DFT results

According to HSE06 on r²SCAN geometries, a Ga atom (bonded to 4 O; to 5 O without the defect; 3.01 Å from the defect) at an O vacancy holding one H (charge +1; as H on metal; the missing O was bonded to 1 Ga and 3 Zn; nearest metals Zn at 1.8 Å, Zn at 1.9 Å, Zn at 2.6 Å, Ga at 3.0 Å and In at 3.4 Å) in amorphous InGaZnO4 (remark: such values missed their lab check; a learned potential made the glass) has a ⁷¹Ga quadrupolar coupling constant C_Q of -23.9 MHz.